First-principles data

formula & case & method & remark & result \\
\hline
a-InGaZnO (In:Ga:Zn = 1:2:1) & O atom (bonded to 1 In, 1 Ga and 1 Zn; 3.66 Å from the defect) at interstitial H (charge +1; as a hydroxyl; nearest metals Zn at 2.4 Å, Ga at 2.4 Å, In at 2.4 Å, Ga at 2.8 Å and In at 2.8 Å) & r²SCAN & such values missed their lab check; a learned potential made the glass & ¹⁷O QCC (C_Q) 3.91 MHz; asymmetry parameter of the nuclear quadrupole interaction 0.34 \\
pristine NiSi(010) in the Pnma setting, where b is the smallest lattice parameter & reaction RuO4 → RuO3* + O*, 1.13 nm² supercell, gas pressure 10 Pa & transition-state theory on r²SCAN+rVV10 & this method missed its lab check on sticking probabilities; a higher saddle may lie on the way; a structure isn't fully relaxed; other bonds change too; the adsorbed molecule has a nearly broken bond; the slab has a lower form & log10 of net reaction events per site per second at 150 °C, disregarding competing reactions 4.3; log10 of net reaction events per site per second at 250 °C, disregarding competing reactions 4.3; log10 of net reaction events per site per second at 350 °C, disregarding competing reactions 4.2; log10 of net reaction events per site per second at 450 °C, disregarding competing reactions 4.2 \\